DFT results

Task: estimate the ωB97M-V//ωB97X-D3(BJ) result for the gas-phase dissociative electron attachment e⁻ + Rh(CO)(NH3) → Rh(NH3)⁻ (as loosely held pieces) + CO (remark: not checked against measurements).
Answer: 0 K thermochemical threshold energy 2.18 eV

Task: estimate the PBEsol result for Ba4Ti3O10 in the Ruddlesden-Popper structure ((001) film at 0% in-plane biaxial strain, SG Fmm2, lattice vectors along the undistorted RP cell, a ≤ b) (remark: the same calculation in r2SCAN+rVV10 missed its lab check; the cell is polar, so this may be a frozen ferroelectric's response; r2SCAN+rVV10 missed a lab check of how strain shifts anatase's soft mode).
Answer: soft TO mode frequency for E ∥ a 153 1/cm, soft-mode frequency along the b axis 153 1/cm, polar soft-mode frequency ωSM along c 116 1/cm, Δε_soft/ε_ion along a 0.39, relative contribution of the soft mode to the lattice dielectric constant along b 0.39 and soft-mode fraction of the ionic dielectric constant along c 0.16

Q: What does r²SCAN ΔSCF on r²SCAN+rVV10 geometries give for a C atom (in C5H7O2; bonded to H and 2 C) of reacted acetylacetone (enol) (split into C5H7O2 (on Sn) and H (on O)) on clean rutile-SnO2(110) slab (at a coverage of 0.78/nm²) (remark: its lab check passed, but had no case like this; other products may be lower)?
A: The C 1s core-level binding energy (CLBE, from the surface's pre-adsorption vacuum level, aligned to one measured peak) is 290.18 eV.

Task: estimate the transition-state theory on ωB97M-V//r²SCAN+rVV10 result for the reaction N-H* + Co(iPr-amd)2 → N-Co(iPr-amd)* + HiPr-amd (first ligand exchange; iPr-amd = N,N'-diisopropylacetamidinato) on β-Si3N4(0001) bearing 6.0 NH2 groups and 6.0 NH groups per nm² (surface cell area 1.50 nm²) (remark: r2SCAN+rVV10 missed its lab check on barriers; a higher saddle may lie on the way; the products lie above the transition state).
Answer: log₁₀ of the first-order rate constant for reaction from the adsorbed state, in s⁻¹, at 100 °C 6.4, log₁₀ of the first-order rate constant for reaction from the adsorbed state, in s⁻¹, at 200 °C 7.6, log₁₀ of the first-order rate constant for reaction from the adsorbed state, in s⁻¹, at 300 °C 8.4 and log₁₀ of the first-order rate constant for reaction from the adsorbed state, in s⁻¹, at 400 °C 8.9

Task: estimate the r2SCAN result for He on an interstitial site at the Shockley partial with a 30° angle between Burgers vector and dislocation line in cubic Si [Fd-3m] (Burgers vector 1/6⟨112⟩, line along ⟨110⟩, glide plane (111), core structure: glide set, with its core atoms paired along the line, one defect per 15.4 Å of line).
Answer: shortest bond length of He at the dislocation core in the 0 charge state 2.61 Å, Löwdin Q(He), core site, charge state 0 0.03 e, distance from the dislocation core center to the most stable site, q = 0 0.4 Å and Voronoi excess volume, before segregation, of its most favourable core site at charge 0 4.7 %

Task: estimate the PBEsol ΔSCF on HSE06 geometries result for a Si atom (bonded to 4 O at 1.58 to 1.65 Å; 3.1 Å from the defect's centre; 6.1 Å into the amorphous SiO2 from the other interface) at an O vacancy (charge +2; 4.8 Å into the amorphous SiO2 from the interface) in a stack of all-amorphous Al2O3-on-SiO2 stack (remark: atoms' shifts narrowly missed their lab check; one small model of the interface; atoms move off their sites; the frozen core made Si's shifts 12% too large in test molecules).
Answer: ΔEB(Si 2p) relative to the same atom in the defect-free system 1.00 eV, initial-state component of the Si 2p CLS vs. the same atom in the defect-free cell 0.98 eV and final-state contribution to the Si 2p core-level shift relative to the same atom without the defect 0.02 eV

Task: estimate the ωB97X-D3(BJ) result for the vapor-phase ligand metathesis of ReF6 with Al(CH3)2Cl giving ReClF5 and Al(CH3)2F.
Answer: transition-state entropy at 298 K and 1 bar (relative to the separated reactants, doublet path, step 2 of 2) -184.9 J/(mol K) and zero-point contribution to the transition-state enthalpy (relative to the separated reactants, doublet path, step 2 of 2) 7.6 kJ/mol

Q: What does LAK on r²SCAN geometries give for an O atom (bonded to 1 In and 3 Zn; to 2 In and 2 Zn without the defect; 3.66 Å from the defect) at an O vacancy holding one H (charge -1; as H on metal; the missing O was bonded to 3 In; nearest metals In at 1.7 Å, In at 2.3 Å, In at 2.5 Å, In at 3.0 Å and In at 3.0 Å) in amorphous indium zinc oxide with an atomic In:Zn ratio of 2:1 (remark: such values missed their lab check; a learned potential made the glass; the structure isn't a minimum in HSE06; it may ionize in a larger cell; metals trap two of the electrons, and in HSE06 such forms are almost never as stable as charge +1)?
A: The NQCC C_Q for ¹⁷O is 3.71 MHz.

Task: estimate the HISS + one-dimensional multiphonon theory with HSE06 coupling result for Sn on La's site in hexagonal La2O3 [P-3m1] (net spin 1 μB at charge -2 and 0 μB at charge -3) (remark: one charge is never the lowest (negative U); the same atoms are lower as another defect; such values missed their lab check badly, and real capture can be far faster).
Answer: direct multiphonon electron capture cross-section at 300 K, charge state -2 2.6e-17 cm²

Q: What does r²SCAN+rVV10//rev-vdW-DF2 give for the reaction N2H4* → 2 NH2* on Rh(111) precovered with 11.9 F per nm² (1.01 nm² cell) (remark: the same calculation in rev-vdW-DF2 missed its lab check on clean surfaces' barriers; the slab's lower magnetic state isn't used)?
A: The activation energy from the adsorbed reactant is 2.26 eV and the transition-state destabilization relative to the clean surface, both energies referenced to the gas (positive = less stable) is 0.02 eV.

Q: What does ωB97X-D3(BJ) give for the entrance-channel complex of the gas-phase MoI4 + H2O2 → Mo(OOH)I3 + HI protolysis (triplet state)?
A: The d(H–I) for the bond formed by the reaction is 2.59 Å and the Mayer bond order for the hydrogen–iodine bond established in the course of the reaction is 0.08.

Task: estimate the r2SCAN result for a Zn atom (bonded to 4 O; 3.81 Å from the defect) at an O vacancy holding one H (charge +1; as H on metal; the missing O was bonded to 3 In; nearest metals In at 1.9 Å, In at 2.3 Å, In at 2.6 Å, Zn at 3.3 Å and Zn at 3.3 Å) in amorphous indium zinc oxide with an atomic In:Zn ratio of 1:1 (remark: such values missed their lab check; a learned potential made the glass; includes a lasting rearrangement of the glass).
Answer: C_Q(⁶⁷Zn) 35.0 MHz and electric-field-gradient (EFG) asymmetry η 0.51

Task: estimate the r²SCAN+rVV10 with HSE06 band edges result for interstitial Zn in Bi3SbTe6 [R-3m] (an ordered alloy, with the pure elements as reservoirs) (remark: a lower state may be missing; not checked against measurements).
Answer: defect formation energy at mid-gap 0.10 eV and thermodynamically stable charge state at EF = E_VBM + Eg/2 2 e

Task: estimate the r²SCAN+rVV10 result for α-quartz SiO2(10-10) with 7.6 vicinal silanols per nm², after replacing 0.8 OH per nm² by Cl (surface unit cell of 1.31 nm²) (remark: from a provisional projection).
Answer: average Si-O back-bond ICOHP before surface modification (bonds that stay intact, surface Si that receives 1 added Cl) -9.13 eV and avg. ICOHP (Si–O back bonds, intact), after modification, surface Si bound to 1 added Cl -9.07 eV

Task: estimate the r²SCAN ΔSCF result for B on Al's site next to Li on Al's site in wurtzite AlN [P63mc] (charge -2, atom: N with 1 B at 1.54 Å, 2 Al at 1.86 to 1.87 Å and 1 Li at 2.12 Å, 1.5 Å from the defect) (remark: such values missed their lab check).
Answer: binding-energy shift of the N 1s photoemission peak from its position in the defect-free material -1.66 eV, N 1s BE shift due to initial-state effects, relative to the perfect lattice -1.60 eV and final-state relaxation contribution to the N 1s BE shift from the perfect-lattice value -0.06 eV

Task: estimate the r²SCAN+rVV10 result for a surface O atom (bonded to 2 Ga, and to Sn of the adsorbate; 1.7 Å below the adsorbate-free surface's top heavy atom; one of 2 alike) beside the adsorbed product of the step O-H* + O-Sn(NMe2)3* → (O)2Sn(NMe2)2* + HNMe2 (earlier: Sn(NMe2)4 binds at O-H and loses NMe2 as HNMe2) on hydroxylated β-Ga2O3(010), with 5.8 terminal OH and 5.8 bridging OH per nm² (coverage 0.73 per nm²) (remark: the product may have lower forms).
Answer: shortest O-Ga bond distance 1.85 Å, maximum O–Ga bond length 1.89 Å and substrate–adsorbate bond distance d(O–Sn) 2.20 Å